First-principles data

At the r²SCAN level, MoTc (space group Pm-3m) shows a calculated density of 10.73 g/cm³, a cohesive energy of the solid of 5.87 eV/atom and an electronic density of states at the Fermi level N(E_F) of 1.087 per eV per atom.
According to r²SCAN, SnPbF6 (space group R-3, no. 148) has a calculated density of 6.77 g/cm³ and an energy above the lowest-energy combination of other phases of -34 meV/atom.
At the r²SCAN level, ilmenite-type zinc metasilicate (space group R-3, no. 148) shows a calculated density of 5.24 g/cm³, an energy above the lowest-energy combination of other phases of 115 meV/atom and a cohesive energy of the solid of 5.31 eV/atom. Measurements on it find a density of 5.253 g/cm³ (ilmenite, X-ray density, powder X-ray diffraction).
According to GGA-PBEsol, LiSnBr3 (space group R3c) has a calculated density of 4.29 g/cm³.
According to r²SCAN, TcZr3H8 (space group Pm-3m, no. 221) has a calculated density of 6.19 g/cm³, an energy above the lowest-energy combination of other phases of 43 meV/atom, a cohesive energy of the solid of 3.94 eV/atom and an electronic density of states at the Fermi level N(E_F) of 0.36 per eV per atom.
At the r²SCAN level, Ti3ZnO (space group Pm-3m) shows a calculated density of 5.47 g/cm³, a cohesive energy of the solid of 4.91 eV/atom and an electronic density of states at the Fermi level N(E_F) of 0.406 per eV per atom.
At the rev-vdW-DF2 level, NbCl3 (space group P-62m) shows a calculated density of 3.33 g/cm³ and an energy above the lowest-energy combination of other phases of 109 meV/atom. When NbCl3 (phase not stated) is measured, the density is 3.61 g/cm³ (293 K).
At the r²SCAN level, Nb2TiBa3O10 (space group Cmcm, no. 63) shows a calculated density of 5.88 g/cm³, an energy above the lowest-energy combination of other phases of 15 meV/atom and a cohesive energy of the solid of 6.50 eV/atom.
According to r²SCAN, NiSiP (space group P2_1/c, no. 14) has a calculated density of 4.86 g/cm³, an energy above the lowest-energy combination of other phases of 77 meV/atom, a cohesive energy of the solid of 4.56 eV/atom and an electronic density of states at the Fermi level N(E_F) of 0.10 per eV per atom.
According to rev-vdW-DF2, ZrBr (space group R-3m) has a calculated density of 5.70 g/cm³, an energy above the lowest-energy combination of other phases of -22 meV/atom and an electronic density of states at the Fermi level N(E_F) of 0.18 per eV per atom.
According to r²SCAN, Mg26Ba7P7 (space group P4/mmm, no. 123) has a calculated density of 2.79 g/cm³, an energy above the lowest-energy combination of other phases of 185 meV/atom, a cohesive energy of the solid of 2.42 eV/atom and an electronic density of states at the Fermi level N(E_F) of 0.48 per eV per atom.
According to r²SCAN, monoclinic aluminium niobate has a calculated density of 4.31 g/cm³, an energy above the lowest-energy combination of other phases of 51 meV/atom and a cohesive energy of the solid of 6.60 eV/atom.
At the r²SCAN level, Ir3TiB (space group Pm-3m, no. 221) shows a calculated density of 15.54 g/cm³, an energy above the lowest-energy combination of other phases of 321 meV/atom, a cohesive energy of the solid of 6.85 eV/atom and an electronic density of states at the Fermi level N(E_F) of 0.68 per eV per atom.
According to optB86b-vdW, Zr2HIBr5 (space group Cm, no. 8) has a calculated density of 4.65 g/cm³ and an energy above the lowest-energy combination of other phases of 25 meV/atom.
According to r2SCAN+rVV10, ordered Cd0.75Zn0.25Se (space group P-43m, no. 215) has a calculated density of 5.57 g/cm³, an energy above the lowest-energy combination of other phases of 9 meV/atom and a cohesive energy of the solid of 2.80 eV/atom.
At the r²SCAN level, Hf2Nb4Ag (space group I4/mmm) shows a calculated density of 10.44 g/cm³, an energy above the lowest-energy combination of other phases of 38 meV/atom, a cohesive energy of the solid of 5.91 eV/atom and an electronic density of states at the Fermi level N(E_F) of 1.12 per eV per atom.